Calculated properties

## low-cristobalite SiO₂(101) carrying 4.9 single silanol (≡Si–OH) sites per nm², etch step (*O)SiF3 + HCl(g) + H2O(g) → *OH + H2O(g) + SiClF3(g) (HCl breaking the last Si-O back bond, with H2O as the proton's relay; once the site has reacted with 2 HF), periodic slab with a lateral area of 1.63 nm²
r2SCAN+rVV10 results
remark: a proton is already shared or passed in the adsorbed state
ΔE_ZPE (coadsorption of both molecules, before reaction): 0.23 eV